DFT results

According to PBEsol + non-self-consistent spin-orbit coupling on rescaled r2SCAN geometries, a freestanding [2-1-10]-oriented nanowire, 0.49 nm in diameter, of trigonal Pd2Al3 in P-3m1, #164 (5 atoms per repeat, as Al3Pd2, 300 K, current along the wire) (remark: not checked against measurements; partly reconstructed from the ideal cut) has a G_ball of 3.00 G₀, a ballistic Landauer conductance per cross-sectional area G/A of 1.24 ×10¹⁵ S/m², a ballistic conductance per unit area relative to bulk of 2.23 and a bulk-normalized conductivity (CRTA, same τ as bulk) of 2.45. At the r2SCAN meta-GGA level, a freestanding [001]-oriented nanowire, 0.95 nm in diameter, of orthorhombic TiSi2 in Cmcm, #63 (18 atoms per repeat, as Ti6Si12, 300 K, current along the wire) (remark: not checked against measurements; magnetic here, unlike the bulk, perhaps spuriously; its moments gain little, and may vanish with more k-points) shows a G_ball of 3.44 G₀, a ballistic Landauer conductance per cross-sectional area G/A of 0.372 ×10¹⁵ S/m², a ballistic conductance per unit area relative to bulk of 0.993, a bulk-normalized conductivity (CRTA, same τ as bulk) of 0.517 and a ballistic conductance fraction max(G↑, G↓)/(G↑ + G↓) of 50 %.